Simulation summary

Si–O bond cleavage by aqueous OH⁻ in the low-k organosilicate cluster model Si(CH3)(OH)2-OSiH3, 6 further explicit waters, etchant at 1 mol/L, associative path
functional: ωB97M-V/C-PCM//B3LYP-D4
remark: this method missed its lab check; the change with temperature is unreliable
log10 of the Eyring rate per bond in s⁻¹ (80 °C, 1 mol/L of etchant): 4.2

monoclinic (P21/c) ZrO2 with Sc on 6.25% of the cation sites and Cl on 3.12% of the anion sites, stress-free, one quasi-random Zr30Sc2O62Cl2 cell
functional: r2SCAN
remark: not checked against measurements
energy relative to the polar Pca21 phase: -53.6 meV per formula unit